Computed values

- MnGaSn (space group #107): DFT (r2SCAN) density of states within about 0.4 eV of the Fermi level 0.504 states/eV per atom, largest spin moment on one atom 3.896 μB
- Au<sub>6</sub>LiAg (space group #65): r2SCAN+SOC density of states within about 0.4 eV of the Fermi level 0.264 states/eV per atom